{"compound": "monoclinic hafnium dioxide", "system": "H–Y defect pair (Hᵢ–Y_Hf), charge -1, spin 1/2, about C1 symmetry, nucleus: Hf with 7 O at 2.05 to 2.23 Å, 3.34 Å from the atom with the most spin", "method": "HSE", "remark": "hardly checked against measurements for such a metal; this charge is never the stable one; the orbital term is left out, and may be large; the isotropic part lacks core polarization", "Hf-177 isotropic HFCC [MHz]": 17.1, "dipolar ¹⁷⁷Hf hyperfine coupling constant T (A∥ = a_iso + 2T) [MHz]": -0.86}
{"compound": "amorphous In-Ga-Zn oxide (In:Ga:Zn = 1:1:2)", "system": "O atom (bonded to 1 In and 3 Zn; 3.12 Å from the defect) at an O vacancy holding two H (charge +2; as one H on metal and a hydroxyl; the missing O was bonded to 2 In and 2 Zn; nearest metals Zn at 1.9 Å, In at 2.2 Å, In at 2.5 Å, Zn at 2.6 Å and Ga at 3.3 Å)", "method": "r²SCAN", "remark": "not checked against measurements; a learned potential made the glass; without the cell's charged background, about 0.2 eV higher per unit of positive charge; with the core hole its sign may differ", "initial-state oxygen 1s core-electron binding energy minus its mean value in the film without defects [eV]": 0.16, "initial-state contribution to the O 1s binding energy shift, referenced to the same atom with no defect present [eV]": 0.30}
{"compound": "cubic yttrium(III) oxide", "system": "Zr–Ca defect pair (ZrY–CaY), charge -1, spin 1/2, on the Y site with 6 O at a mean 2.28 Å and the Y site with 6 O at a mean 2.28 Å, about C1 symmetry, nucleus: Y with 6 O at 2.24 to 2.37 Å, 3.81 Å from the atom with the most spin", "method": "HSE", "remark": "hardly checked against measurements for such a metal; the orbital term is left out, and may be large; the isotropic part lacks core polarization", "⁸⁹Y isotropic hyperfine coupling constant [MHz]": -12.1, "anisotropic ⁸⁹Y hyperfine parameter b (A∥ = a + 2b) [MHz]": -2.31}
{"compound": "cubic CoSi (cobalt monosilicide)", "space_group": "P2₁3", "system": "bound B–vacancy pair, with the vacancy on the Co site,, B next to 3 Co and 4 Si", "method": "RPBE on rescaled r2SCAN geometries", "remark": "not checked against measurements", "binding energy of interstitial boron to the vacancy excluding ZPE (positive for attraction) [eV]": 0.40, "zero-point-corrected vacancy binding energy E_bind of interstitial B (ZPE from r2SCAN, positive when binding is favorable) [eV]": 0.45}